DFT results

formula; space group; system; functional; remark; result
GeNb3S6; P63/mcm; r2SCAN structure; r²SCAN + spin-orbit coupling + Boltzmann transport with a constant relaxation time; "the same calculation in r2SCAN missed its lab check on Hall coefficients for a constant mean free path; so anisotropic that a polycrystal's value can lie far from the mean"; "ordinary RH (B ∥ a, B → 0, 295 K) 7.78 ×10⁻¹⁰ m³/C; ordinary part of the weak-field Hall coefficient at 295 K for H//c (RH < 0 if electron-like) 13.0 ×10⁻¹⁰ m³/C; ordinary Hall effect (OHE) coefficient averaged over orientations at 295 K (weak field, negative for electrons) 9.50 ×10⁻¹⁰ m³/C"
SrPd2Bi2 intermetallic; P21/m, monoclinic; r2SCAN structure, axes b < a < c; PBEsol + Boltzmann transport with a constant mean free path; "the same calculation in r2SCAN missed its lab check; without dispersion, so weakly bound layers or chains may lie too far apart; a component's sign depends on the scattering that is assumed; so anisotropic that a polycrystal's value can lie far from the mean"; ordinary Hall effect (OHE) coefficient averaged over orientations at 295 K (weak field, negative for electrons) 1.94 ×10⁻¹⁰ m³/C
Li2MgIn intermetallic; Fm-3m, cubic; r2SCAN structure; PBEsol + Boltzmann transport with a constant relaxation time; the same calculation in r2SCAN missed its lab check on Hall coefficients for a constant mean free path; ordinary Hall coefficient R0 in the weak-field limit at 295 K (negative for electron-like carriers) 0.725 ×10⁻¹⁰ m³/C
copper cadmium arsenide Cu7Cd4As; Pnnm, orthorhombic; r2SCAN structure, axes c < a < b; HSE06 + Boltzmann transport with a constant mean free path; "the same calculation in r2SCAN missed its lab check; a component's sign depends on the scattering that is assumed"; "ordinary RH (B ∥ a, B → 0, 295 K) 0.946 ×10⁻¹⁰ m³/C; ordinary low-field Hall coefficient RH for B ∥ b at 295 K (negative for electrons) 0.496 ×10⁻¹⁰ m³/C; ordinary part of the weak-field Hall coefficient at 295 K for H//c (RH < 0 if electron-like) 2.34 ×10⁻¹⁰ m³/C; ordinary Hall effect (OHE) coefficient averaged over orientations at 295 K (weak field, negative for electrons) 1.26 ×10⁻¹⁰ m³/C"